exit-channel complex of the protolysis WH3Br2(g) + H2(g) → WH4Br(g) + HBr(g), spin-1/2 state by ωB97X-D3(BJ) -> separation of the hydrogen and bromine atoms between which the reaction forms a bond 1.43 Å, Mayer bond order of the H–Br bond formed in the reaction 0.95